{"compound": "TiHf3O8", "space_group": "I-42m, no. 121", "method": "LDA", "cell length a [Å]": 4.949, "lattice parameter c [Å]": 10.19, "D_calc [g/cc]": 9.470, "mean nearest-neighbour distance [Å]": 1.961, "mean Hf–neighbor distance (4 nearest neighbors) [Å]": 2.067}